Formula & Symmetry & Case & Functional & Remark & Formation energy [eV] \\
\hline
tetragonal MgLa2Al & No. 123 & neutral antisite Mg on the Al sublattice, relative to the pure elements, supercell of 32 atoms & DFT-LDA & doubtful: it includes the strain energy of another functional's geometry & 0.2 \\
triclinic In3Al4As4Sb3 & No. 1 & neutral As-site vacancy (site 3 of 4), relative to the pure elements, supercell of 42 atoms & DFT-LDA & doubtful: it includes the strain energy of another functional's geometry & 2.8 \\
trigonal ZnC & No. 164 & neutral Zn-site vacancy, supercell size: 36 atoms, chemical potential limit: C-rich & rVV10 & doubtful & 0.4 \\
monoclinic InGa4As4Sb & No. 8 & neutral antisite In on the As sublattice (site 2 of 4), relative to the pure elements, supercell of 30 atoms & DFT-LDA & - & 2.1 \\
V3Co13 & Amm2 & neutral Co vacancy (site 7 of 7), 32-atom cell, V-rich & WC & doubtful: it includes the strain energy of another functional's geometry & 2.0 \\
orthorhombic LaTaN2O & No. 57 & neutral O interstitial, relative to the pure elements, supercell of 40 atoms & hybrid DFT (HSE06) & doubtful: it includes the strain energy of another functional's geometry & -0.1 \\
rhombohedral Ba2AuP & No. 166 & neutral Ba interstitial, relative to the pure elements, supercell of 28 atoms & PET-OMat-S (machine-learned potential) & - & 1.0 \\
orthorhombic Ti12InSn3 & No. 47 & neutral Sn-site vacancy (site 1 of 2), relative to the pure elements, supercell of 32 atoms & hybrid DFT (HSE06) & doubtful: it includes the strain energy of another functional's geometry & 4.6 \\
orthorhombic Nb7Mo5 & No. 65 & neutral interstitial N atom, supercell size: 24 atoms, chemical potential limit: Mo-rich & PET-MAD-S 1.6 (machine-learned potential) & - & -2.1 \\
trigonal KLiHgF6 & No. 149 & neutral K interstitial, relative to the pure elements, supercell of 27 atoms & DFT (r2SCAN) & - & -5.7 \\
tetragonal Sc4MoAl3 & No. 139 & neutral Sc-site vacancy, relative to the pure elements, supercell of 32 atoms & DFT-LDA & doubtful: it includes the strain energy of another functional's geometry & 3.4 \\
trigonal Zn2Al3 & No. 164 & neutral interstitial B atom, supercell size: 35 atoms, chemical potential limit: Al-rich & PET-MAD-S 1.6 (machine-learned potential) & - & 0.6 \\